r²SCAN run on Bi2GeO5 (space group Cmc21), (110) surface, ending in O over Bi and Ge finished: γ_surf = 0.9 J/m²
HSE06 run on monoclinic gallia, Ti incorporated on the Ga sublattice finished: donor level (+/0) above Ev = 3.52 eV, donor ionization energy (+/0) = 0.66 eV
DD-RSH-CAM run on SiP2O7 (silicon diphosphate) (space group P63/m), F incorporated on the O sublattice, lattice site 12i, frac. coords [0.06, 0.33, 0.09] finished: transition level (+/-) above Ev = 6.65 eV, transition level (+/-) below Ec = 4.53 eV
HSE06 run on Ag2MgSnSe4 (space group I-42m), (001) facet, terminated by half a plane of Ag, with 2 Se beneath, from the bulk band edges finished: IP = 5.6 eV